Simulation summary

- Ru(0001) with 1 ML of H in fcc sites, surface Ru atom (bonded to 2 H and 9 Ru, and to 2 C of the adsorbate; 0.3 Å above the adsorbate-free surface's top heavy atom) beside intact adsorbed 3-hexyne, adsorbate coverage of 0.99 per nm²: r2SCAN ΔSCF on r2SCAN+rVV10 geometries (remark: its lab check passed, but had no case like this; at best metastable, as a reacted form is lower; a bond of the surface opens) Ru 3d5/2 core-level binding energy (CLBE, Fermi-level reference, aligned to one measured peak) 279.99 eV, XPS chemical shift of Ru 3d5/2 from the substrate component -0.01 eV, Ru 3d5/2 XPS shift due to initial-state effects, measured from the substrate's own peak -0.06 eV, final-state (screening) contribution to the Ru 3d5/2 binding energy shift from the substrate line 0.05 eV